Computed values

Mo1 N3 Ta1 W1 (R3)
functional: PBE
remark: without LO-TO splitting
top optical phonon: 540 cm-1

Mo1 O9 W2 (Cmmm), uniaxial strain ∥ [010]: -2%
functional: PET-MAD-S 1.6 (machine-learned potential)
volume: 14.7 Å³/atom

In2GaYN4 (Pm), +1% uniaxial strain along [001]
functional: r²SCAN
longest distance from In to its first shell of neighbours: 2.182 Å
mean transverse strain: -0.385 %

B1 Gd1 Ni4 (P6/mmm)
functional: PBE+U
net moment: 1.17 μB/atom
experiment: saturation moment per atom 1.17 μB

TiNbSiGe (Pmm2), -2% biaxial strain in the (001) plane
functional: RPBE
density of states within about 0.2 eV of the Fermi level: 0.528 states/eV per atom

Li2NbBiO6 (R-3), +1.5% uniaxial strain along [0001]
functional: PBEsol
mean transverse strain: -0.475 %

Ag1 Cu1 Pd1 Sn1 (Pm), +1.2% isotropic strain within the (100) plane
functional: SevenNet-0 (machine-learned potential)
volume: 16.9 Å³/atom

Li2TaNbO6 (C2)
functional: HSE06@PBE
calculated smallest direct gap: 5.809 eV